Computed values

r²SCAN+rVV10 predicts that the reaction Mo(NtBu)2(NMe2)2 → Mo(NtBu)2(NMe2)* + NMe2* (Mo(NtBu)2(NMe2)2 = bis(tert-butylimido)bis(dimethylamido)molybdenum) at a full inhibitor layer of aniline (bound by aniline → C6H6N* + ½ H2; 2.7 per nm²) on bare W(110) surface (1.48 nm² periodic slab model) has a Bader charge on the reacting W atom in the transition state of 0.54 e, a Bader charge on the reacting Mo atom in the transition state of 2.02 e and a Bader charge on the reacting N atom in the transition state of -1.16 e.